Crystal	Symmetry	System	Method	Remark	Result
tetragonal HfSiO4 (hafnium orthosilicate)	I41/amd, no. 141	ε_[001] = -0.5%, uniaxial	HSE06	doubtful: two programs disagree under PBEsol	min. Hf–1NN distance 2.112 Å
rhombohedral Nb3HfO8	R-3m, no. 166	under biaxial strain of -2% in the (0001) plane	r²SCAN	doubtful	min. Hf–1NN distance 2.166 Å; d_max from Hf to its first coordination shell 2.226 Å
Zr2Hf2S7Se	Cm	-	HSE06	-	min. Hf–1NN distance 2.533 Å; d_max from Hf to its first coordination shell 2.674 Å
monoclinic HfO2	P21/c	-	PBEsol	-	min. Hf–1NN distance 2.033 Å; d_max from Hf to its first coordination shell 2.218 Å
monoclinic HfS3 (hafnium trisulphide)	P21/m, no. 11	-	HSE06+D3	-	min. Hf–1NN distance 2.569 Å; d_max from Hf to its first coordination shell 2.695 Å
HfWSe4	P2/m	-	r2SCAN+rVV10	-	min. Hf–1NN distance 2.637 Å; d_max from Hf to its first coordination shell 2.641 Å
monoclinic Zr2Hf2S5Te3	Pm, no. 6	-	r2SCAN+D3(BJ)	-	min. Hf–1NN distance 2.521 Å; d_max from Hf to its first coordination shell 2.898 Å